Simulation summary

1. earliest intermediate in the hydrolysis under H3O⁺ acid of the Ge-O bond joining Ge(OH)3 to OGe(OH)3 (a GeO2 cluster model) in water, 1 further explicit water, etchant at 1 mol/L, associative path; at this point: adduct: ωB97M-V/SMD//B3LYP-D4 Wiberg index of the scissile Ge–O bond to the leaving group 0.71, q_IAO(central Ge) 1.76 e, leaving-oxygen IAO charge -0.94 e
2. the second transition state in the aqueous cleavage of the Ge-O bond of Ge(OH)3-OSiH3 (a cluster model of SiGe's oxide) by H3PO4, 6 further explicit waters, etchant at 1 mol/L, associative path; at this point: H transfer: ωB97M-V/SMD//B3LYP-D4 Wiberg index of the scissile Ge–O bond to the leaving group 0.43, q_IAO(central Ge) 1.74 e, leaving-oxygen IAO charge -0.88 e
3. the first transition state in the aqueous cleavage of the Ge-O bond of Ge(OH)3-OGe(OH)3 (a cluster model of GeO2) by HF, 2 further explicit waters, etchant at 1 mol/L, associative path; at this point: Ge-F forms and H transfer: ωB97M-V/SMD//B3LYP-D4 Wiberg index of the scissile Ge–O bond to the leaving group 0.72, q_IAO(central Ge) 1.77 e, leaving-oxygen IAO charge -0.93 e, bond order (Wiberg) of the nascent Ge–F bond 0.17